## hexagonal CeCrGe3 (space group P63/mmc)
r²SCAN results
first-neighbor distance r(Cr–Ge): 2.54 Å
first-neighbor distance r(Ce–Ge): 3.09 Å

## monoclinic ThP2N4 (space group C2)
r²SCAN results
first-neighbor distance r(P–N): 1.56 Å
first-neighbor distance r(Th–N): 2.37 Å

## orthorhombic Fr5AuH4 (space group Immm)
r2SCAN+rVV10 results
first-neighbor distance r(Fr–H): 3.14 Å
first-neighbor distance r(Fr–Au): 3.36 Å

## rhombohedral NiIn2GeO6 (space group R3)
r2SCAN+U results
first-neighbor distance r(Ge–O): 1.88 Å
first-neighbor distance r(Ni–O): 2.03 Å
first-neighbor distance r(In–O): 2.10 Å

## Y3NiIr2Al3 (space group P-62m)
r²SCAN results
first-neighbor distance r(Ni–Al): 2.59 Å
first-neighbor distance r(Ir–Al): 2.71 Å
first-neighbor distance r(Y–Ni): 2.82 Å

## K3ScCl6 (space group P21/c)
r2SCAN+rVV10 results
first-neighbor distance r(Sc–Cl): 2.46 Å
first-neighbor distance r(K–Cl): 2.96 Å

## Sc8CoGa3 (space group P63mc)
r²SCAN results
first-neighbor distance r(Sc–Co): 2.49 Å
first-neighbor distance r(Sc–Ga): 2.75 Å

## CaZn7Al5 (space group Imm2)
r²SCAN results
NN Zn–Zn separation: 2.57 Å
first-neighbor distance r(Zn–Al): 2.59 Å
NN Al–Al separation: 2.66 Å
first-neighbor distance r(Ca–Zn): 3.05 Å

## rhombohedral Y3AuZn8 (space group R3m)
r²SCAN results
NN Zn–Zn separation: 2.63 Å
first-neighbor distance r(Y–Zn): 3.02 Å
first-neighbor distance r(Au–Zn): 3.10 Å

## triclinic C6H12O12·2H2O (space group P-1)
r2SCAN+rVV10 results
first-neighbor distance r(H–O): 0.97 Å
first-neighbor distance r(C–O): 1.39 Å

## cubic AgTi4S8 (space group F-43m)
r²SCAN results
first-neighbor distance r(Ag–S): 2.40 Å
first-neighbor distance r(Ti–S): 2.43 Å

## hexagonal La2Pd2GeSb (space group P-6m2)
r²SCAN results
first-neighbor distance r(Pd–Ge): 2.59 Å
first-neighbor distance r(Pd–Sb): 2.59 Å
first-neighbor distance r(La–Pd): 3.27 Å

## triclinic C14H14O2Se2 (space group P-1)
r2SCAN+rVV10 results
first-neighbor distance r(H–O): 0.98 Å
first-neighbor distance r(C–H): 1.08 Å
NN C–C separation: 1.39 Å
first-neighbor distance r(C–Se): 1.92 Å

## CoRh2Ge4 (space group C2/m)
r²SCAN results
first-neighbor distance r(Co–Ge): 2.34 Å
first-neighbor distance r(Rh–Ge): 2.40 Å

## Ba2Pd2Ga (space group Immm)
r²SCAN results
first-neighbor distance r(Pd–Ga): 2.61 Å
first-neighbor distance r(Ba–Pd): 3.33 Å

## monoclinic CsCeGeSe4 (space group P21)
r2SCAN+rVV10 results
first-neighbor distance r(Ge–Se): 2.33 Å
first-neighbor distance r(Ce–Se): 3.01 Å
first-neighbor distance r(Cs–Se): 3.56 Å